With PET-OMAD-S (machine-learned potential), we obtain for Pt3Pd2Cu in P-3m1 a lowest Γ-point phonon frequency excluding acoustic modes (imaginary reported as negative) of 38.28 cm⁻¹.
Calculations on ordered Ge0.625Si0.375 in Pm (biaxial ε_∥ = +1.2%, (001) plane) with Tersoff (force field) yield a lowest Γ-point phonon frequency excluding acoustic modes (imaginary reported as negative) of 115.1 cm⁻¹.
Calculations on Ir2CuAl in Fm-3m with LDA yield a lowest Γ-point phonon frequency excluding acoustic modes (imaginary reported as negative) of 139.2 cm⁻¹.
With PET-MAD-S 1.6 (machine-learned potential), we obtain for Sr3SbBr3 in Pm-3m a lowest Γ-point phonon frequency excluding acoustic modes (imaginary reported as negative) of 44.39 cm⁻¹.